Calculations on Al5C3N (space group P63/mmc) (+2% uniaxial strain along [0001]) with PBE0@PBE yield a calculated smallest direct gap of 3.827 eV.

With HSE06, we obtain for bismuthinite (Bi2S3) (space group Pnma) (+2.4% biaxial strain in the (001) plane) a calculated smallest direct gap of 1.976 eV. Measurements on Bi2S3 (Pnma) find a smallest direct gap of 1.7 eV (electrodeposited film).